Pt2NiPdGe2Si2 [Pm] (+6.75% shear strain between [100] and [001]) was studied in AM05, where its electronic density of states near the Fermi level (within about 0.2 eV) equals 0.296 states/eV per atom.
NbTaSi2 [Amm2] was studied in DFT (PBE), where its electronic density of states near the Fermi level (within about 0.2 eV) equals 0.387 states/eV per atom and its Fermi velocity averaged over the Fermi surface equals 6.794 10⁵ m/s.
Within DFT (PBE), CoNi3Si4 [Pm] (+3% strain along the [010] axis, no transverse cell relaxation) is found to have an electronic density of states near the Fermi level (within about 0.2 eV) of 0.305 states/eV per atom and an applied uniaxial stress (σ > 0 for tension) of 5.310 GPa.
Within revTPSS, B2 CoAl is found to have an electronic density of states near the Fermi level (within about 0.2 eV) of 0.374 states/eV per atom.